With DFT (r2SCAN), we obtain for PdRhLa₂P₂ [P-6m2] an interband ε2 (0.5 eV) of 40, an interband ε2 (0.75 eV) of 24, an interband ε2 (1 eV) of 18, an interband ε2 (1.25 eV) of 16, an interband ε2 (1.5 eV) of 19 and an interband ε2 (2 eV) of 11. With r2SCAN+rVV10, we obtain for GdLaCl₃ [C2/m] a volume of 28 Å³/atom. With DFT (r2SCAN), we obtain for CdCN₂ [R-3m] a bulk modulus of 99 GPa. With r2SCAN+U+rVV10 shifted to the HSE06 gap, we obtain for ThFeBr₆ [C2/c] a refractive index at 589 nm (at 11° from c) of 1.97, a refractive index at 589 nm (at 35° from b) of 2.02 and a refractive index at 589 nm (at 36° from a) of 2.02. With DFT (r2SCAN), we obtain for In₂Cu₂TeS₃ [C2] a quadrupole coupling size (In) of 26.9 MHz, a highest NQR line (In) of 4.14 MHz, a field gradient Vzz (Te) of -28.4 ×10²¹ V/m² and a field gradient's asymmetry (Te) of 0.42. Calculations on Rh₆NbZr [P6₃/mmc] with DFT (r2SCAN) yield a quadrupole coupling size (Nb) of 21.6 MHz and a highest NQR line (Nb) of 3.60 MHz. With DFT (r2SCAN), we obtain for TaNb6W [Amm2] a mean Bader charge (Ta) of -0.09 e, a mean Bader charge (Nb) of 0.18 e and a mean Bader charge (W) of -1.01 e. Calculations on β-Sb₂Te₃ with r2SCAN+rVV10 yield an elastic constant (C46) of 0.1 GPa.